C1 Hf4 N1 [No. 119] | DFT-r2SCAN | density of states within about 0.2 eV of the Fermi level: 0.359 states/eV per atom